DFT results

- Al7Cu4Co3 [P4/mmm, No. 123], zinc atom occupying an aluminum lattice site (site 1 of 4), 14.3% Zn doping: DFT-PBEsol lattice constant a 2.885 Å, c-axis length 20.38 Å, mean distance between the dopant and its 14 nearest neighbours 2.664 Å, change in average atomic volume -0.393 %
- Hf3NbN4 [R-3m], Bi substituting for Nb, 1 in 4: DFT-r2SCAN lattice constant a 3.204 Å, c-axis length 31.85 Å, mean distance between the dopant and its 6 nearest neighbours 2.423 Å, change in average atomic volume 3.601 %